DFT results

compound, case, functional, remark, optical permittivity perpendicular to c, optical permittivity along c
wurtzite-type ZnO substituted with lithium on 4.17% of the cation sites and compensating oxygen vacancies on 2.08% of the oxygen sites, "fully relaxed, single Zn₄₆Li₂O₄₇ SQS", HSE06 hybrid DFT, the same calculation in r2SCAN+rVV10 missed its lab check, 3.66, 3.70
wurtzite GaN with 4.17% of the anions replaced by As, fully relaxed Ga₄₈N₄₆As₂ supercell, r2SCAN meta-GGA, the same calculation in r2SCAN+rVV10 missed its lab check, 5.69, 5.96